* monoclinic TcO2: PBE N(E) within ~0.4 eV of EF 0.534 states/eV per atom
* MoHfO5 (Pm, No. 6), +1.5% (001) biaxial strain: PET-OMat-S+D3(BJ) (machine-learned potential) strain energy per atom 4.888 meV/atom, avg. in-plane stress (+ = tension) 3.759 GPa
* NiPdCoSi6 (P3m1, No. 156): PBEsol formation enthalpy -0.45 eV/atom
* SnCaCu2Se4 (I-42m, No. 121): LDA+U electron effective mass m* 0.12 mₑ
* In8Ag3Ni (C2, No. 5), uniaxial [001] strain of +0.5%: PBEsol V/N 20.8 Å3/atom
* Mo3ReS6Se2 (P3m1): GFN1-xTB (tight binding) (remark: doubtful: it relaxed to a cell whose proportions differ from the given one's by over 8%) N(E) within ~0.4 eV of EF 0.273 states/eV per atom
* MgTiH3 (Cmcm): PET-OMAD-S (machine-learned potential) formation enthalpy -0.25 eV/atom
* ordered In0.5Ga0.5P0.5Sb0.5 (Pmm2, No. 25), -2.4% (001) biaxial strain: LDA lowest q = 0 optical phonon frequency ν_opt (minus sign if imaginary) 45.71 cm^-1